Simulation summary

* BiSbSSe₂ (space group P3m1, no. 156): r²SCAN+D3(BJ) density 6.298 g/cm³, ⟨dNN⟩ 2.829 angstrom, unit-cell edge length a 4.031 angstrom, cell parameter along the c axis 9.755 angstrom, average of the 6 shortest interatomic distances from the Bi site 2.899 angstrom
* SnZr₂Se₆ (space group P3̄m1, no. 164): r²SCAN+D3(BJ) density 5.547 g/cm³, ⟨dNN⟩ 2.696 angstrom, unit-cell edge length a 3.798 angstrom, cell parameter along the c axis 18.57 angstrom, average of the 6 shortest interatomic distances from the Zr site 2.692 angstrom
* Au₆Nb₂Ta (space group R3̄m, no. 166): r2SCAN density 16.63 g/cm³, ⟨dNN⟩ 2.702 angstrom, unit-cell edge length a 8.063 angstrom, cell parameter along the c axis 8.237 angstrom, average distance d_avg from Nb to the 14 nearest atoms 2.979 angstrom, average distance d_avg from Ta to the 14 nearest atoms 2.980 angstrom
* IrWTa₂ (space group Fm3̄m, no. 225): r2SCAN density 18.70 g/cm³, ⟨dNN⟩ 2.771 angstrom, unit-cell edge length a 6.400 angstrom, average of the 8 shortest interatomic distances from the Ir site 2.771 angstrom
* Sb4S4I3Cl (space group Cm): r²SCAN+D3(BJ) density 4.721 g/cm³, ⟨dNN⟩ 2.781 angstrom, unit-cell edge length a 26.23 angstrom, cell length b 4.008 angstrom, cell parameter along the c axis 6.928 angstrom, β (conventional cell) 94.92 degrees
* AuAlSe2 (space group R-3m): r2SCAN density 6.921 g/cm³, ⟨dNN⟩ 2.448 angstrom, unit-cell edge length a 3.752 angstrom, cell parameter along the c axis 22.54 angstrom, average of the 4 shortest interatomic distances from the Se site 2.515 angstrom
* Sc₂NiO (space group R3m, no. 160): r2SCAN density 4.929 g/cm³, ⟨dNN⟩ 2.347 angstrom, unit-cell edge length a 3.122 angstrom, cell parameter along the c axis 19.71 angstrom, average of the 12 shortest interatomic distances from the Ni site 2.874 angstrom
* AgIn2Au (space group I4mm): PBEsol density 10.50 g/cm³, ⟨dNN⟩ 2.852 angstrom, unit-cell edge length a 3.264 angstrom, cell parameter along the c axis 15.87 angstrom, average of the 12 shortest interatomic distances from the Au site 2.994 angstrom
* normal spinel magnesium orthostannate (space group Fd3̄m, no. 227): r2SCAN density 4.888 g/cm³, ⟨dNN⟩ 2.002 angstrom, unit-cell edge length a 8.567 angstrom, average distance d_avg from Sn to the 4 nearest atoms 1.972 angstrom; vs lab value: density = 4.74 g/cm³, a = 8.601 Å (spinel)
* Sn₃TaS₄Se₄ (space group P3m1, no. 156): r²SCAN+D3(BJ) density 5.530 g/cm³, ⟨dNN⟩ 2.548 angstrom, unit-cell edge length a 7.497 angstrom, cell parameter along the c axis 6.054 angstrom, average of the 6 shortest interatomic distances from the Ta site 2.547 angstrom
* ordered Ga₀.₅Al₀.₅P (space group P3m1, no. 156): PBEsol density 3.245 g/cm³, ⟨dNN⟩ 2.360 angstrom, unit-cell edge length a 3.847 angstrom, cell parameter along the c axis 6.333 angstrom, average of the 4 shortest interatomic distances from the P site 2.362 angstrom
* TaHf₃C (space group Pm3̄m, no. 221): r2SCAN density 13.34 g/cm³, ⟨dNN⟩ 2.432 angstrom, unit-cell edge length a 4.493 angstrom, average of the 2 shortest interatomic distances from the Hf site 2.246 angstrom
* Au₃Na₃H₄F₂ (space group Cm, no. 8): PBEsol density 6.563 g/cm³, ⟨dNN⟩ 1.828 angstrom, unit-cell edge length a 6.370 angstrom, cell length b 10.38 angstrom, cell parameter along the c axis 5.740 angstrom, β (conventional cell) 110.7 degrees
* NiRuMo₂ (space group Pmm2, no. 25): r2SCAN density 10.58 g/cm³, ⟨dNN⟩ 2.648 angstrom, unit-cell edge length a 2.727 angstrom, cell length b 4.314 angstrom, cell parameter along the c axis 4.692 angstrom, shortest Ru–X distance (X any atom) 2.645 angstrom
* Pd₂Mg₃Sr (space group P6/mmm, no. 191): r2SCAN density 4.705 g/cm³, ⟨dNN⟩ 2.855 angstrom, unit-cell edge length a 5.997 angstrom, cell parameter along the c axis 4.231 angstrom, average of the 6 shortest interatomic distances from the Pd site 2.734 angstrom
* ZnAlBO4 (space group I-4): r2SCAN density 3.924 g/cm³, ⟨dNN⟩ 1.589 angstrom, unit-cell edge length a 4.498 angstrom, cell parameter along the c axis 6.993 angstrom, average distance from the O site to its first coordination shell 1.474 angstrom
* RhVTi₂ (space group P4/mmm, no. 123): r2SCAN density 7.033 g/cm³, ⟨dNN⟩ 2.675 angstrom, unit-cell edge length a 3.046 angstrom, cell parameter along the c axis 6.351 angstrom, average of the 14 shortest interatomic distances from the Ti site 2.853 angstrom
* ZrV₃S₅Te₃ (space group P3m1, no. 156): r²SCAN+D3(BJ) density 5.024 g/cm³, ⟨dNN⟩ 2.502 angstrom, unit-cell edge length a 3.512 angstrom, cell parameter along the c axis 24.36 angstrom, average distance from the V site to its first coordination shell 2.380 angstrom
* Pt₂NaS₃ (space group R3̄m, no. 166): HSE06 density 6.760 g/cm³, ⟨dNN⟩ 2.455 angstrom, unit-cell edge length a 7.048 angstrom, cell parameter along the c axis 17.45 angstrom, average of the 3 shortest interatomic distances from the S site 2.348 angstrom
* Hf2Co3Al (space group Cmmm): r2SCAN density 10.72 g/cm³, ⟨dNN⟩ 2.619 angstrom, unit-cell edge length a 4.321 angstrom, cell length b 12.94 angstrom, cell parameter along the c axis 3.107 angstrom, average of the 8 shortest interatomic distances from the Hf site 2.665 angstrom
* HfNBr (space group P4/nmm): PBEsol density 7.785 g/cm³, ⟨dNN⟩ 2.435 angstrom, unit-cell edge length a 3.660 angstrom, cell parameter along the c axis 8.676 angstrom, average of the 4 shortest interatomic distances from the Hf site 2.086 angstrom
* Cu₃Ti₂Ca (space group P4/mmm, no. 123): PBEsol density 5.636 g/cm³, ⟨dNN⟩ 2.668 angstrom, unit-cell edge length a 3.167 angstrom, cell parameter along the c axis 9.589 angstrom, average distance from the Cu site to its first coordination shell 2.729 angstrom
* Ni₂LuYSb₂ (space group P4̄m2, no. 115), (2+2) SL: r2SCAN density 8.387 g/cm³, ⟨dNN⟩ 2.710 angstrom, unit-cell edge length a 4.440 angstrom, cell parameter along the c axis 12.55 angstrom, average distance d_avg from Y to the 4 nearest atoms 2.732 angstrom, average distance d_avg from Lu to the 4 nearest atoms 2.704 angstrom
* BiSc₄Te₄ (space group C2/m, no. 12): r2SCAN density 5.824 g/cm³, ⟨dNN⟩ 2.918 angstrom, unit-cell edge length a 13.89 angstrom, cell length b 4.161 angstrom, cell parameter along the c axis 10.24 angstrom, β (conventional cell) 120.0 degrees
* HgZn₆S₆Se (space group R3m, no. 160): HSE06 density 4.836 g/cm³, ⟨dNN⟩ 2.362 angstrom, unit-cell edge length a 3.907 angstrom, cell parameter along the c axis 67.34 angstrom, average of the 4 shortest interatomic distances from the Zn site 2.376 angstrom
* PtNi2Pb (space group I-4m2): r2SCAN density 14.66 g/cm³, ⟨dNN⟩ 2.750 angstrom, unit-cell edge length a 3.891 angstrom, cell parameter along the c axis 7.776 angstrom, average of the 12 shortest interatomic distances from the Pb site 2.750 angstrom
* MgGeS₂ (space group R3̄m, no. 166): PBEsol density 3.599 g/cm³, ⟨dNN⟩ 2.630 angstrom, unit-cell edge length a 3.750 angstrom, cell parameter along the c axis 18.30 angstrom, average of the 6 shortest interatomic distances from the S site 2.649 angstrom
* Al₂Mo (space group Cmmm, no. 65): r2SCAN density 5.523 g/cm³, ⟨dNN⟩ 2.612 angstrom, unit-cell edge length a 4.099 angstrom, cell length b 12.05 angstrom, cell parameter along the c axis 3.649 angstrom, average of the 12 shortest interatomic distances from the Mo site 2.800 angstrom
* ordered InP₀.₅Sb₀.₅ (space group Pmn2₁, no. 31): r2SCAN density 5.262 g/cm³, ⟨dNN⟩ 2.627 angstrom, unit-cell edge length a 4.385 angstrom, cell length b 7.639 angstrom, cell parameter along the c axis 7.205 angstrom, average of the 4 shortest interatomic distances from the In site 2.703 angstrom
* CsC₂ (space group I4/mmm, no. 139): r2SCAN density 2.920 g/cm³, ⟨dNN⟩ 1.872 angstrom, unit-cell edge length a 4.888 angstrom, cell parameter along the c axis 7.470 angstrom, average distance from the C site to its first coordination shell 1.254 angstrom
* GaAu (space group I4₁/amd, no. 141): r2SCAN density 12.90 g/cm³, ⟨dNN⟩ 2.876 angstrom, unit-cell edge length a 4.068 angstrom, cell parameter along the c axis 8.299 angstrom, average of the 12 shortest interatomic distances from the Ga site 2.896 angstrom
* AlTiNb₂C₂ (space group P6₃mc, no. 186): r2SCAN density 5.937 g/cm³, ⟨dNN⟩ 2.268 angstrom, unit-cell edge length a 3.125 angstrom, cell parameter along the c axis 18.83 angstrom, average of the 3 shortest interatomic distances from the Ti site 2.105 angstrom